r2SCAN+rVV10 predicts that tetragonal Ra2MgCl6 in I4/m has an energy of formation of -2.72 eV/atom.
r2SCAN+rVV10 gives monoclinic PbZrF6 in P2/c an energy of formation of -3.56 eV/atom.
r2SCAN+rVV10 gives monoclinic LiBeI3 in C2/m a net moment of 0.00 μB/atom.
PBEsol gives La4Sb3 in I-43d a net moment of 0.00 μB/atom.
r²SCAN predicts that Li2PtSi in F-43m has a phonon-limited resistivity at 300 K along the best direction in r2SCAN of 10.08 μΩ cm, a ratio of the highest to the lowest resistivity by direction in r2SCAN of 1, a phonon-limited resistivity at 77 K by Ziman's formula in r2SCAN of 1.55 μΩ cm, a rise of the phonon-limited resistivity with temperature at 300 K in r2SCAN of 0.38 % per K, a Drude lifetime of the electrons at 300 K in r2SCAN of 8.1 fs and a plasma energy in r2SCAN of 7.74 eV.
r²SCAN gives monoclinic Cs2PO3 in C2/m (remark: without LO-TO splitting) a top optical phonon of 1038 cm-1.
r2SCAN+rVV10 predicts that tetragonal CsAuI2Br in I4/mmm has a volume of 38.1 Å³/atom.
r2SCAN, quasi-harmonic to first order predicts that orthorhombic RuSbAs in Pmn21 has a mean linear thermal expansion at 300 K by r2SCAN of 7.0 10⁻⁶/K, a mean linear thermal expansion from 300 to 1000 K by r2SCAN of 7.3 10⁻⁶/K and a mean Grüneisen parameter at 300 K by r2SCAN of 1.43.
HSE06 predicts that orthorhombic Li2PNS2 in Cmc21 has a calculated band gap of 3.99 eV.
r²SCAN gives cubic Pa3Ir3Sb4 in I-43d a volume of 22.4 Å³/atom.
PBEsol with the coupling to phonons gives Ac2PI in R-3m a Sommerfeld coefficient γ of 4.41 mJ/(mol K²).
r2SCAN+rVV10 predicts that rhombohedral KScSe2 in R-3m (gap: own, wavelength: 589, thickness: 500) has a calculated height of the onset of absorption above the band gap of 0.65 eV, a calculated Kane energy of the transition across the least direct gap of 2.01 eV, a spread of the onset of absorption between polarisations of 0.34 eV, an absorption coefficient at 589 nm of 0.00 per μm, a limiting solar efficiency of a film 500 nm thick of 10.2 % and a refractive index at 589 nm of 2.94.
r²SCAN gives antiperovskite Y3SnC a bulk modulus of 87 GPa, a shear modulus of 68 GPa and a Young's modulus of 161 GPa.
r2SCAN+rVV10 gives monoclinic ThCN in C2/m (remark: without LO-TO splitting) a top optical phonon of 1891 cm-1.
r²SCAN predicts that orthorhombic Nb2Be2Si in Fdd2 has an energy of formation of -0.50 eV/atom.
an independent-particle absorption spectrum (r2SCAN, shifted to HSE06's gap) gives tetragonal LiCuO in I4/mmm an electronic permittivity by independent particles of 4.88, a long-wave birefringence by independent particles of 0.075, a long-wave refractive index by independent particles of 2.21 and a calculated height of the onset of absorption above the band gap of 0.67 eV.